## monoclinic Hf1 O4 Zr1 (space group P2₁), bismuth dopant on a zirconium site, an ordered alloy
DFT (r2SCAN) results
Q_Bader(Bi), q = +1: 2.62 e
Q_Bader(Bi), q = -1: 2.04 e

## 2H-MoS₂ (space group P6₃/mmc), bismuth dopant on a molybdenum site
r²SCAN+rVV10 results
remark: this charge state isn't settled
Q_Bader(Bi), q = -1: 1.28 e

## Bi_S defect in a free-standing 1T-SnS₂ monolayer
hybrid DFT (HSE06) results
remark: such sites, shapes and spins missed their lab check
Bi Bader charge, charge state -1: 0.06 e

## wurtzite ZnO, bismuth dopant on a zinc site
DFT (r2SCAN) results
Q_Bader(Bi), q = +1: 1.85 e

## α-Si3N4 (space group P31c), Bi on Si's site, on the 6c site with 4 N neighbours at a mean 1.74 Å
DFT (r2SCAN) results
Q_Bader(Bi), q = +1: 2.17 e
Q_Bader(Bi), q = -1: 1.66 e
Q_Bader(Bi), q = -3: 0.71 e
Q_Bader(Bi), q = -4: 0.48 e
Q_Bader(Bi), q = -5: 0.15 e

## sinoite (Si₂ON₂), bismuth dopant on a silicon site
DFT (r2SCAN) results
Q_Bader(Bi), q = +1: 2.23 e
Q_Bader(Bi), q = -1: 1.77 e
Q_Bader(Bi), q = -4: 0.72 e

## cubic Cu2 O1 (space group Pn-3m), bismuth dopant on a copper site
DFT (r2SCAN) results
Q_Bader(Bi), q = +2: 1.00 e
Q_Bader(Bi), q = +1: 0.79 e
Q_Bader(Bi), q = 0: 0.55 e
Q_Bader(Bi), q = -1: 0.28 e

## tetragonal ZrO₂, bismuth dopant on a zirconium site
DFT (r2SCAN) results
Q_Bader(Bi), q = +1: 2.63 e
Q_Bader(Bi), q = -1: 2.06 e